Calculated properties

amorphous HfO2 with 6.7 OH per nm², reaction [C6H4N3]* + HfCp(NMe2)3 → NMe2* + [C6H4N3]Hf(C5H5)(NMe2)2* (HfCp(NMe2)3 = (cyclopentadienyl)tris(dimethylamido)hafnium) at a full inhibitor layer of benzotriazole (bound by benzotriazole + OH* → C6H4N3* + H2O; 4.2 per nm²), 1.19 nm² cell | rev-vdW-DF2//r2SCAN+rVV10 (remark: not checked against measurements; a product has no bond to the surface, and might desorb; one patch of a glass that a learned potential made) | reaction energy (from the separated reactants to the adsorbed products): -0.55 eV
2×1-reconstructed Ge(100) with both atoms of each dimer terminated by one H apiece, reaction Ge-H* + Ru(tmm)(CO)3 → Ge-Ru(CO)3(tmm·H)* (Ru(tmm)(CO)3 = tricarbonyl(trimethylenemethane)ruthenium), lateral cell area: 1.28 nm² | r2SCAN+rVV10 (remark: not checked against measurements) | reaction energy (from the separated reactants to the adsorbed products): -1.18 eV
bare W(110) slab, reaction HfCl4 → HfCl3* + Cl* at a full inhibitor layer of imidazole (bound by imidazole → C3H3N2* + ½ H2; 6.1 per nm²), less one molecule per cell,, lateral cell area: 1.48 nm² | optB88-vdW//r2SCAN+rVV10 (remark: not checked against measurements; the inhibitors move aside, over an unknown barrier) | reaction energy (from the separated reactants to the adsorbed products): -1.24 eV
O-covered TiN(111) (1 ML O in the sites the next N layer would occupy), 1/3 of the O carrying H, reaction O-H* + Ru(C6H6)(chd) → O-Ru(chd)(C6H6·H)* (Ru(C6H6)(chd) = (benzene)(1,3-cyclohexadiene)ruthenium), lateral cell area: 0.93 nm² | rev-vdW-DF2//r2SCAN+rVV10 (remark: not checked against measurements) | reaction energy (from the separated reactants to the adsorbed products): 0.86 eV